[DFT-r2SCAN] non-crystalline In–Ga–Zn oxide with [In]:[Ga]:[Zn] = 5:1:3, O atom (bonded to 4 In; 3.70 Å from the defect) at interstitial H (charge -1; as H on metal; nearest metals In at 2.0 Å, In at 2.0 Å, Zn at 2.4 Å, Zn at 2.8 Å and In at 3.6 Å) (remark: not checked against measurements; a learned potential made the glass; usually not the lowest form at this charge; without the cell's charged background, about 0.2 eV higher per unit of positive charge; with the core hole its sign may differ): initial-state contribution to the O 1s binding energy shift from the average over O atoms in the defect-free film = -0.17 eV, change in the atom's initial-state O 1s binding energy on introducing the defect = 0.15 eV
[DFT-r2SCAN] melt-quenched amorphous InGaZnO4 (quench rate 270 K/ps), O atom (bonded to 2 In and 1 Ga; 2.53 Å from the defect) at interstitial H (charge -1; as H on metal; nearest metals Zn at 1.6 Å, In at 1.8 Å, Zn at 3.0 Å, Ga at 3.2 Å and In at 3.3 Å) (remark: not checked against measurements; a learned potential made the glass; usually not the lowest form at this charge; includes a lasting rearrangement of the glass; without the cell's charged background, about 0.2 eV higher per unit of positive charge; with the core hole its sign may differ): initial-state contribution to the O 1s binding energy shift from the average over O atoms in the defect-free film = -0.47 eV, change in the atom's initial-state O 1s binding energy on introducing the defect = -0.23 eV
[DFT-r2SCAN] non-crystalline In–Ga–Zn oxide with [In]:[Ga]:[Zn] = 2:1:2, O atom (bonded to 2 Ga and 1 Zn; 2.87 Å from the defect) at an O vacancy (charge +2; the missing O was bonded to 2 Ga and 1 Zn; nearest metals Zn at 2.1 Å, Ga at 2.3 Å, Ga at 2.8 Å, Zn at 3.1 Å and In at 3.1 Å) (remark: not checked against measurements; a learned potential made the glass; without the cell's charged background, about 0.2 eV higher per unit of positive charge; with the core hole its sign may differ): initial-state contribution to the O 1s binding energy shift from the average over O atoms in the defect-free film = 0.26 eV, change in the atom's initial-state O 1s binding energy on introducing the defect = 0.09 eV
[DFT-r2SCAN] amorphous In-Zn oxide (In:Zn = 1:3), O atom (bonded to 2 In and 2 Zn; 3.05 Å from the defect) at an O vacancy (charge +2; the missing O was bonded to 1 In and 3 Zn; nearest metals Zn at 1.9 Å, In at 2.6 Å, Zn at 2.7 Å, Zn at 2.7 Å and Zn at 3.1 Å) (remark: not checked against measurements; a learned potential made the glass; without the cell's charged background, about 0.2 eV higher per unit of positive charge; with the core hole its sign may differ): initial-state contribution to the O 1s binding energy shift from the average over O atoms in the defect-free film = 0.65 eV, change in the atom's initial-state O 1s binding energy on introducing the defect = 0.28 eV
[DFT-r2SCAN] amorphous In2O3 (a-In2O3), O atom (bonded to 4 In; 3.70 Å from the defect) at an O vacancy (charge 0; the missing O was bonded to 3 In; nearest metals In at 1.8 Å, In at 1.8 Å, In at 2.5 Å, In at 3.4 Å and In at 3.7 Å) (remark: not checked against measurements; a learned potential made the glass; with the core hole its sign may differ): initial-state contribution to the O 1s binding energy shift from the average over O atoms in the defect-free film = 0.66 eV, change in the atom's initial-state O 1s binding energy on introducing the defect = 0.09 eV
[DFT-r2SCAN] In-Zn-O in the amorphous phase (In:Zn at. ratio 1:1), O atom (bonded to 3 In and 1 Zn; 3.27 Å from the defect) at interstitial H (charge -1; as H on metal; nearest metals Zn at 1.7 Å, In at 1.8 Å, Zn at 2.7 Å, Zn at 2.8 Å and Zn at 2.8 Å) (remark: not checked against measurements; a learned potential made the glass; usually not the lowest form at this charge; without the cell's charged background, about 0.2 eV higher per unit of positive charge; with the core hole its sign may differ): initial-state contribution to the O 1s binding energy shift from the average over O atoms in the defect-free film = 0.38 eV, change in the atom's initial-state O 1s binding energy on introducing the defect = 0.07 eV
[DFT-r2SCAN] In-Zn-O in the amorphous phase (In:Zn at. ratio 1:5), O atom (bonded to 1 In and 3 Zn; 3.98 Å from the defect) at interstitial H (charge -1; as a hydroxyl; nearest metals Zn at 2.4 Å, Zn at 2.4 Å, Zn at 2.6 Å, Zn at 2.8 Å and Zn at 2.9 Å) (remark: not checked against measurements; a learned potential made the glass; it may ionize in a larger cell; metals trap two of the electrons, and in HSE06 such forms are almost never as stable as charge +1; includes a lasting rearrangement of the glass; without the cell's charged background, about 0.2 eV higher per unit of positive charge; with the core hole its sign may differ): initial-state contribution to the O 1s binding energy shift from the average over O atoms in the defect-free film = -0.32 eV, change in the atom's initial-state O 1s binding energy on introducing the defect = -0.09 eV
[DFT-r2SCAN] non-crystalline In–Ga–Zn oxide with [In]:[Ga]:[Zn] = 1:1:2, O atom (bonded to 3 Ga; 2.56 Å from the defect) at an O vacancy (charge 0; the missing O was bonded to 1 In and 2 Ga; nearest metals Ga at 1.5 Å, Ga at 1.6 Å, In at 2.3 Å, Zn at 3.1 Å and Ga at 3.4 Å) (remark: not checked against measurements; a learned potential made the glass; with the core hole its sign may differ): initial-state contribution to the O 1s binding energy shift from the average over O atoms in the defect-free film = 0.55 eV, change in the atom's initial-state O 1s binding energy on introducing the defect = -0.05 eV